monoclinic Al<sub>2</sub>RhRu [Pm] by PET-MAD-S 1.6 (machine-learned potential) → energy per atom referenced to the P2/m structure -2.89 meV atom⁻¹
InAl2As3 [P3m1] by PET-MAD-S 1.6 (machine-learned potential) → bulk modulus 64 GPa
layered perovskite Ta<sub>2</sub>SrLi<sub>2</sub>O<sub>7</sub> [I4/mmm], under biaxial strain of +2.4% in the (001) plane by SevenNet-l3i5 (machine-learned potential) → E(ε) − E(0) 14.32 meV atom⁻¹, average in-plane normal stress (+ tensile, − compressive) 7.622 GPa
2H-tungsten diselenide, (0001) biaxial strain, ε<sub>∥</sub> = -4.5%, ε<sub>⊥</sub> = 0 by HSE03 → calculated energy band gap 1.06 eV [expt.: unstrained WSe2 (P63/mmc): band gap 1.2 eV (indirect)]
Re2Si [I4/mmm] by GGA-PBEsol → softest optical mode frequency at q = 0 (negative if unstable) 164.8 cm-1
tetragonal Pt<sub>3</sub>Ni<sub>3</sub>Zr<sub>4</sub>Hf<sub>2</sub>Ge<sub>6</sub> [P-4m2], under +2.25% shear between [100] and [001] by r2SCAN+SOC → directional harmonic mean hole mass ⟨1/m<sub>h</sub>*⟩⁻¹ 0.464 mₑ
orthorhombic Ge<sub>3</sub>C [Pmn2<sub>1</sub>], fixed Si<sub>3</sub>C cell by GGA-PBEsol → average DOS within approximately ±0.2 eV of the Fermi level 0.115 states/eV per atom
CdHgSeTe [P3m1], -0.5% uniaxial strain along [0001] by GGA-PBEsol → E(ε) − E(0) 0.157 meV atom⁻¹, uniaxial stress (+ tensile, − compressive) -0.279 GPa
orthorhombic tridymite (silicon dioxide) [C222<sub>1</sub>] by HSE06@PBE → calculated energy band gap 7.42 eV [expt.: SiO2 (phase not stated): band gap 9.0 eV (indirect)]
brookite titania by r²SCAN → calculated minimum vertical band gap 2.733 eV [expt.: band gap 3.2 eV (brookite, approximate)]
In4Ga4SSe7 [P3m1], at 2 GPa by DFT-LDA → directional harmonic mean hole mass ⟨1/m<sub>h</sub>*⟩⁻¹ 0.136 mₑ
hexagonal Cr<sub>3</sub>C<sub>2</sub>N [P-62m], under biaxial strain of +1.6% in the (0001) plane by AM05 (remark: doubtful) → average DOS within approximately ±0.2 eV of the Fermi level 0.389 states/eV per atom, E(ε) − E(0) 9.405 meV atom⁻¹, average in-plane normal stress (+ tensile, − compressive) 11.81 GPa
Cu2STe [P3m1] by DFT-LDA → average DOS within approximately ±0.2 eV of the Fermi level 0.724 states/eV per atom
orthorhombic MoW<sub>2</sub>Si<sub>6</sub> [C222], under biaxial strain of -1% in the (001) plane by PET-OMat-S (machine-learned potential) (remark: without LO-TO splitting) → highest optical phonon frequency at Γ 415 cm-1
hexagonal HgAuNa [P-6m2] by RPBE → average DOS within approximately ±0.2 eV of the Fermi level 0.329 states/eV per atom, Fermi velocity averaged over the Fermi surface 9.444 10⁵ m/s, Voigt–Reuss–Hill shear modulus 13.25 GPa, polycrystalline Young's modulus (Hill) 35.46 GPa, second-order elastic constant C<sub>11</sub> 96.47 GPa, second-order elastic constant C<sub>12</sub> 63.90 GPa
triclinic RbS<sub>2</sub>VO<sub>7</sub> [P1] by PBE+U → lattice constant a 5.254 angstrom, length of lattice vector b 5.256 angstrom, lattice constant c 14.78 angstrom